Computed values

Task: estimate the r²SCAN+rVV10 result for Ba4SbAsI2 (P2/m).
Answer: Ba 5p electron count per atom (filled states) 6.0, band center ε_5p − E_VBM of occupied Ba states -13.21 eV, Sb 5s electron count per atom (filled states) 1.8, band center ε_5s − E_VBM of occupied Sb states -7.30 eV, Sb 5p electron count per atom (filled states) 5.0 and band center ε_5p − E_VBM of occupied Sb states -0.47 eV

Q: What does r2SCAN meta-GGA give for cubic AuPtHf₆ (Pm-3)?
A: The Hf 5d electron count per atom (filled states) is 3.1, the hafnium 5d band centre (filled states only, Fermi level at zero) is -1.58 eV, the Pt 5d electron count per atom (filled states) is 8.8, the platinum 5d band centre (filled states only, Fermi level at zero) is -3.74 eV, the Au 5d electron count per atom (filled states) is 9.4 and the gold 5d band centre (filled states only, Fermi level at zero) is -5.41 eV.

Task: estimate the r2SCAN meta-GGA result for tetragonal Lu₂PoO₂ (I4/mmm).
Answer: Lu 5d electron count per atom (filled states) 1.3, band center ε_5d − E_VBM of occupied Lu states -4.68 eV, Lu 4f electron count per atom (filled states) 14, band center ε_4f − E_VBM of occupied Lu states -5.03 eV, Po 6p electron count per atom (filled states) 4.6 and band center ε_6p − E_VBM of occupied Po states -2.56 eV

Task: estimate the r2SCAN meta-GGA result for cubic CuPdP (F-43m).
Answer: Pd 4d electron count per atom (filled states) 9.1, palladium 4d band centre (filled states only, Fermi level at zero) -3.81 eV, Cu 3d electron count per atom (filled states) 9.7, copper 3d band centre (filled states only, Fermi level at zero) -3.35 eV, P 3p electron count per atom (filled states) 3.9 and phosphorus 3p band centre (filled states only, Fermi level at zero) -4.84 eV